First-principles data

Task: estimate the r²SCAN result for a neutral Mg vacancy in RhMgF<sub>6</sub> (#148) (Mg-rich).
Answer: formation energy 9.94 eV

Q: What does HSE06 give for the (11-20) surface of ordered Cd<sub>0.5</sub>Zn<sub>0.5</sub>Se<sub>0.5</sub>S<sub>0.5</sub> (#156) (terminated by CdZnSeS over CdZnSeS, from the bulk band edges)?
A: The IP is 6.41 eV.

Q: What does r2SCAN with HSE06 band edges give for Te vacancy in Be4Te3Se (P-4m2) (site 2f at 0.5 0.5 0.26, in the growth that favours it most) (remark: further charges may be stable)?
A: The formation energy at the VBM for charge state +2 is 1.10 eV, the formation energy at the VBM for charge state +1 is 2.33 eV and the formation energy at the VBM for charge state 0 is 3.70 eV.

Q: What does r2SCAN with HSE06 band edges give for interstitial Dy in Dy2OS2 (P21/c) (remark: further charges may be stable)?
A: The spectral width of the emission at room temperature (h⁺ capture, initial q = +2) is 0.36 eV.

Q: What does r²SCAN give for the (1 0 0) surface of Al<sub>3</sub>Na<sub>5</sub>F<sub>14</sub> (#128) (terminated by a half-occupied layer of F over 2 Na, from the bulk band edges)?
A: The electron affinity (EA) is -0.02 eV.

Q: What does HSE06 give for a La-for-Ca substitution paired with an O-for-F substitution in α-calcium fluoride (remark: the host may rearrange around La_Ca–O_F(-2); the host may rearrange around La_Ca(-1))?
A: The E<sub>bind</sub> for La<sub>Ca</sub>′ + O<sub>F</sub>′ -> (La<sub>Ca</sub>–O<sub>F</sub>)′′ (> 0 is attractive) is 0.07 eV.

Q: What does r²SCAN give for the (11-23) surface of Ir<sub>3</sub>CaSi<sub>7</sub> (#167) (terminated by Si over Ca and, on the other side, terminated by Si over 2 Si)?
A: The mean surface excess energy per unit area is 1.51 J m-2 and the tensile surface stress averaged over both faces and all in-plane directions is 1.9 N/m.

Q: What does r2SCAN with HSE06 band edges give for H at an interstitial site in In<sub>3</sub>PO<sub>4</sub> (#173) (in the growth that favours it most)?
A: The defect formation energy at mid-gap is 1.49 eV.

Task: estimate the r²SCAN result for the (01-12) surface of IrCa<sub>4</sub>O<sub>6</sub> (#167) (terminated by a half-occupied layer of Ca over O).
Answer: surface formation energy 1.44 J m-2

Q: What does HSE06 give for Ga on Mg's site in MgGaF5 (C2221)?
A: The (+/−) charge transition level above the VBM is 6.97 eV and the (+/−) charge transition level below the CBM is 1.37 eV.

Task: estimate the HSE06 result for Y on Hf's site next to Y on Hf's site in HfZrO4 (Pc) (an ordered alloy) (remark: the host may rearrange around Y_Hf–Y_Hf(+1)).
Answer: total magnetization for charge state q = +1 1 μB

Task: estimate the r2SCAN with HSE06 band edges result for a N-for-Se substitution in Sn<sub>3</sub>Zn<sub>3</sub>Cu<sub>6</sub>Se<sub>4</sub>S<sub>8</sub> (#8) (site 2a at 0.22 0 0.42, in the growth that favours it most).
Answer: formation energy at the VBM for charge state 0 3.10 eV and formation energy at the VBM for charge state -1 3.15 eV